DFT results

PBEsol on r2SCAN geometries run on copper dialuminide (I4/mcm), La dopant on a Cu site (LaCu), rich limits set by the pure elements or spontaneous vacancies, ignoring other compounds (remark: not checked against measurements; the whole cell distorts, so it may depend on the cell's size) finished: heat of solution of bulk lanthanum at the Cu-rich limit = 3.16 eV, heat of solution of bulk lanthanum at the Al-rich limit = 2.64 eV
rev-vdW-DF2//r2SCAN+rVV10 run on SnF4(001) slab, reaction Sn* + 4 F* + THF(g) → Sn vacancy + SnF4(THF)(g) at a top Sn atom (originally bonded to 6 F), 1.65 nm² cell (remark: not checked against measurements) finished: overall reaction energy, normalised to the number of atoms removed = 2.30 eV
HISS run on bixbyite indium(III) oxide (Ia-3), N dopant on an O site adjacent to H at an interstitial site (N_O–H_i), net spin 1 μB at charge +3 and 0 μB at charge +2, in a metastable form at charge +2 (remark: it has rearranged away from the named sites; one charge is never the lowest (negative U); the pair isn't bound at some charges; such values missed their lab check) finished: reorganisation energy λ for q = +3, starting at the q = +2 equilibrium geometry = 1.45 eV, Huang–Rhys factor S for relaxation in charge state +3 from the geometry of charge state +2 = 51, effective vibrational energy ħΩ of the charge +3 state along the +3/+2 configuration coordinate = 26 meV, reorganisation energy λ for q = +2, starting at the q = +3 equilibrium geometry = 1.63 eV, Huang–Rhys factor S for relaxation in charge state +2 from the geometry of charge state +3 = 49, effective vibrational energy ħΩ of the charge +2 state along the +3/+2 configuration coordinate = 31 meV
rev-vdW-DF2 run on the reaction Ir(cod)(Cp)* → Ir(cyclo[CCHCHCHCH])(cod)* + H* on Ir(211) precovered with 7.7 CO per nm², 1.82 nm² cell, cod: 1,5-cyclooctadiene (remark: this method missed its lab check on clean surfaces' barriers; the saddle has no imaginary mode on a rigid slab; the barrier may be too low, as DFT didn't follow the whole path; any barrier to entering the layer is left out) finished: E_TS − E(gas-phase reactant) = -0.78 eV
harmonic transition-state theory on optB88-vdW//rev-vdW-DF2 run on the reaction CH* → C* + H* on Al/Cu-terminated η2-CuAl(001) (axes b < c < a) (remark: the same calculation in rev-vdW-DF2 missed its lab check on barriers) finished: 200 °C forward rate constant, log10(k/s⁻¹) = -5.4, 300 °C forward rate constant, log10(k/s⁻¹) = -2.1, 400 °C forward rate constant, log10(k/s⁻¹) = 0.2, log10 of the reverse reaction rate per site in s⁻¹ at unit coverages and 300 °C = 3.2
rev-vdW-DF2//r2SCAN+rVV10 run on fluorinated monoclinic HfO2(-111), with 18.3 F per nm², ligand transfer F* + Al(CH3)3 → CH3* + AlF(CH3)2, which hands CH3 to a top Hf atom (originally bonded to 5 F and 3 O; already with 2 CH3 in place of as many F), 1.31 nm² cell (remark: r2SCAN+rVV10 missed its lab check on barriers; a higher saddle may lie on the way; a surface atom is also pulled from its site; the barrier may be largely the molecule's release from another site; the saddle covers only part of the step; the starting surface has a lower form; the surface is metastable, as it has a lower form) finished: activation energy E_a, referenced to the adsorbed state = 0.66 eV, E_TS − E_separated reactants = 0.01 eV, reverse activation barrier relative to the adsorbed products = 1.23 eV, max_(i<j) (E_j − E_i) along the reaction path, including desorption = 1.83 eV
DFT-PBEsol run on perovskite GdScO3, (111) film at 0% biaxial strain, space group P21/c, pseudocubic axes a ≤ b ≤ c (remark: the same calculation in r2SCAN+rVV10 missed its lab check; functionals give different space groups; r2SCAN+rVV10 missed a lab check of how strain shifts anatase's soft mode) finished: polar soft-mode frequency ω_SM along a = 105 1/cm, soft-mode wavenumber along b = 154 1/cm, c-axis soft-mode frequency = 154 1/cm, proportion of the ionic dielectric response along a arising from the soft phonon = 0.69, soft-mode fraction of the ionic dielectric tensor component ε_ion,bb = 0.28, soft-mode dielectric strength normalised to the sum over all polar phonons (E ∥ c) = 0.28
RPBE on r2SCAN+rVV10 geometries run on a shorted capacitor of polar (Pca21) Hf0.5Zr0.5O2 (001) between Mo(110) electrodes, 8 cation planes thick, ordered alloy, bcc Mo strained to fit the film, abrupt single-domain model, polarization counted from cubic fluorite, with 1/2 O added and 1/2 H added for each outermost cation at its top interface, polarized toward the top interface (remark: not checked against measurements) finished: E_z in the film (+z along the out-of-plane polarization) = -0.2 MV/cm
DFT (r2SCAN) run on zircon-type hafnium orthosilicate, Ti dopant on a Hf site adjacent to an Y dopant on a Hf site (TiHf–YHf), charge -1 finished: QTAIM charge of a single O atom 1.2 Å away from the defect centre = -1.45 e, QTAIM charge of a single O atom 1.3 Å away from the defect centre = -1.44 e, 2-atom average of the O net atomic charge (Bader) at 2.6 Å from the defect center = -1.44 e, 2-atom average of the O net atomic charge (Bader) at 2.8 Å from the defect center = -1.50 e, QTAIM charge of a single O atom 3.1 Å away from the defect centre = -1.50 e, QTAIM charge of a single O atom 3.2 Å away from the defect centre = -1.45 e
DFT (r2SCAN) run on an extra Mo atom in amorphous CaMgSi2O6, charge 0, mean over cells (remark: a learned potential made the glass) finished: q_Bader(Mo) at the migration saddle = 0.53 e, M_tot (migration transition state) = 3 μ_B, nearest-neighbour distance of Mo at the migration saddle point = 2.14 Å, transition-state strain energy of the glass matrix for migration = 4.52 eV
HSE06 on r2SCAN+rVV10 geometries run on AlN (wurtzite), Li content 4.17% and P content 4.17% of cation sites, stress-free, one quasi-random Al44Li2P2N48 cell, uniform polarization reversal through the layered hexagonal structure (remark: not checked against measurements) finished: polarization reversal barrier = 222.8 meV per formula unit
DFT (r2SCAN) run on rhodium aluminide (Pm-3m), Cd diffusion via vacancies, on Rh's site, paired with a vacancy of Rh (remark: this method missed its lab check; may not be converged with the cell's size; an upper bound) finished: E_a for diffusion at constant c_v = 3.33 eV